Computed values

Crystal; System; Method; Remark; Intrinsic coercive field from max. dE/dP along the path, forward switching [MV/cm]; Theoretical intrinsic coercivity from the steepest slope of the polarization-reversal path, backward [MV/cm]
polar orthorhombic (Pca21) Hf0.75Zr0.25O2 with Ca on 6.25% of the cation sites and compensating vacancies on 3.12% of the O sites; σ = 0, Hf23Zr7Ca2O62 SQS (one configuration), homogeneous P reversal through P4_2/nmc; LDA; "the same calculation in r2SCAN+rVV10 missed its lab check; the tetragonal structure is distorted; real films switch at far lower fields"; 12.1; 12.1
polar orthorhombic (Pca21) HfO2 with Gd on 6.25% of the cation sites and compensating vacancies on 1.56% of the O sites; (111) film at +2% biaxial strain, one quasi-random Hf30Gd2O63 cell, uniform polarization reversal with oxygen crossing the cation planes, through Pbcm; r2SCAN+rVV10; "this method missed its lab check; real films switch at far lower fields"; 19.8; 18.7
O-deficient orthorhombic Pca2_1 ZrO2 with uncompensated vacancies on 1.56% of the O sites; (111) film, in-plane strain 0% (biaxial), Zr32O63 cell, uniform P → −P path via the tetragonal structure; r2SCAN; "the same calculation in r2SCAN+rVV10 missed its lab check; real films switch at far lower fields"; 10.2; 10.4
polar orthorhombic (Pca21) HfO2 with La on 6.25% of the cation sites and compensating vacancies on 1.56% of the O sites; uniform switching through the tetragonal structure, (001) film, ε_biax = -2%, one quasirandom Hf30La2O63 cell; r2SCAN+rVV10; "this method missed its lab check; the tetragonal structure is distorted; real films switch at far lower fields"; 22.5; 9.8